Calculations on Ba2IrZnN (P4/mmm) with PBEsol yield a formation energy of -0.44 eV/atom.
Calculations on trigonal TiReSeTe3 (P3m1, No. 156) with LDA yield a formation energy of -0.28 eV/atom.
With AM05, we obtain for orthorhombic KSnH (Ama2, No. 40) a formation energy of -0.16 eV/atom.
With HSE06, we obtain for monoclinic ordered ZnS0.25Se0.25Te0.5 (Cm, No. 8) a formation energy of -0.72 eV/atom.
Calculations on monoclinic Rb2BaThTe4 (P2/m, No. 10) with r2SCAN yield a formation energy of -1.64 eV/atom.
With HSE06, we obtain for tetragonal Hf4ZrN4 (I4/m, No. 87) a formation energy of -1.63 eV/atom.
With MS0, we obtain for trigonal Sn2TeSe6 (P-31m, No. 162) (remark: doubtful: it includes the strain energy of another functional's geometry) a formation energy of -0.21 eV/atom.
Calculations on cubic Fr2NaGaCl6 (Fm-3m, No. 225) with PBEsol yield a formation energy of -1.68 eV/atom.